First-principles data

With MACE-MPA-0 (machine-learned potential), we obtain for In3Al2Sb3As2 (Cm) (+1% biaxial strain in the (001) plane) a ΔE vs. the undeformed cell of 1.329 meV per atom and an average in-plane stress (tensile positive) of 0.693 GPa. Calculations on CoNi<sub>2</sub>Al (P4/mmm) (at the lattice parameters of CoNi<sub>2</sub>Ga) with MS-B86bl yield a density of states within about 0.2 eV of the Fermi energy of 0.548 states/eV per atom, an average Fermi velocity of 2.962 10⁵ m/s, a spin polarization near E<sub>F</sub> of -63.09 % and a maximum spin magnetic moment on a single atom of 1.667 μB. With PET-OMAD-S (machine-learned potential), we obtain for Ti<sub>2</sub>BiSb<sub>3</sub> (Fmm2) ((001) biaxial strain, ε<sub>∥</sub> = +1%, ε<sub>⊥</sub> = 0) a ΔE vs. the undeformed cell of 2.773 meV per atom and an average in-plane stress (tensile positive) of 2.022 GPa. Calculations on Ag2Zn2AlGaSe6 (P1) (-4.5% uniaxial strain along [010], other dimensions held) with HSE06 yield an electron band mass of 0.15 m_0. Calculations on an isolated sheet of Nb<sub>2</sub>S<sub>3</sub>Te (uniaxial strain of -0.8% parallel to the shortest primitive vector) with HSE06 yield a computed bandgap energy of 0.00 eV. With MACE-MPA-0 (machine-learned potential), we obtain for La3Ag3Bi4 (I-43d) an incompressibility of 54 GPa. Calculations on MgPo (F-43m) with HSE06 yield a mean atomic volume of 36.8 Å³ per atom. With HSE06+D3(BJ), we obtain for C<sub>10</sub>H<sub>16</sub>N<sub>2</sub>O<sub>3</sub>Te<sub>4</sub> (C2/c) an electron band mass of 3.57 m_0. Calculations on CClP (I4mm) with rVV10 yield a mean atomic volume of 30.2 Å³ per atom. With r2SCAN, we obtain for CsCrS<sub>2</sub> (Immm) (nonmagnetic calculation) a lattice parameter a of 5.384 angstrom, a b-axis length of 7.167 angstrom, a c-axis lattice parameter of 11.92 angstrom, a volumetric mass density of 3.596 g/cm³ and an average nearest-neighbor distance of 2.504 angstrom. With PET-OMat-S (machine-learned potential), we obtain for Sc<sub>3</sub>As<sub>2</sub>Se (P6<sub>3</sub>/mmc) (under uniaxial strain of +3% in the [0001] direction, other dimensions fixed) a ΔE vs. the undeformed cell of 7.832 meV per atom and a uniaxial stress (+ tensile, − compressive) of 3.996 GPa. Calculations on W3Ni4 (I4/mmm) with OFR2 (remark: doubtful: it includes the strain energy of another functional's geometry) yield an enthalpy of formation of 0.05 eV per atom.